Co4Cu, (110) surface slab, approximately 12 Å thick, {210} in cubic notation
functional: PBEsol+DMFT
highest long-lived on-site d-electron moment in the paramagnetic (PM) phase: 1.633 Bohr magnetons
maximum instantaneous local moment of a d shell: 1.874 Bohr magnetons
quasiparticle mass renormalization: 3.562

Ru2Te3 [#148]
functional: PBEsol+DMFT
highest long-lived on-site d-electron moment in the paramagnetic (PM) phase: 0.111 Bohr magnetons
maximum instantaneous local moment of a d shell: 1.422 Bohr magnetons
quasiparticle mass renormalization: 1.119

Mg15Mn [#187], substitutional cadmium on the magnesium site (Cd_Mg) (site 2 of 5), 1 in every 30 substituted
functional: PBEsol+DMFT
highest long-lived on-site d-electron moment in the paramagnetic (PM) phase: 3.325 Bohr magnetons
maximum instantaneous local moment of a d shell: 3.439 Bohr magnetons

Sc3RhGa2 (110) surface [#123], 7.0 Å thick layer
functional: PBEsol+DMFT
highest long-lived on-site d-electron moment in the paramagnetic (PM) phase: 0.034 Bohr magnetons
maximum instantaneous local moment of a d shell: 1.220 Bohr magnetons
quasiparticle mass renormalization: 1.007

AgGeSiP3 [Cm], Fe substituting for Ge, 25% Fe
functional: PBEsol+DMFT
highest long-lived on-site d-electron moment in the paramagnetic (PM) phase: 0.583 Bohr magnetons
maximum instantaneous local moment of a d shell: 1.718 Bohr magnetons

ScRh3B4 [#176]
functional: PBEsol+DMFT
highest long-lived on-site d-electron moment in the paramagnetic (PM) phase: 0.000 Bohr magnetons
maximum instantaneous local moment of a d shell: 1.266 Bohr magnetons

Pt3Al [#127], substitutional chromium on the platinum site (Cr_Pt) (site 1 of 3), 1 in every 24 substituted
functional: PBEsol+DMFT
highest long-lived on-site d-electron moment in the paramagnetic (PM) phase: 3.786 Bohr magnetons
maximum instantaneous local moment of a d shell: 3.962 Bohr magnetons

LaCrCl6 [#225]
functional: PBEsol+DMFT
highest long-lived on-site d-electron moment in the paramagnetic (PM) phase: 3.028 Bohr magnetons
maximum instantaneous local moment of a d shell: 3.186 Bohr magnetons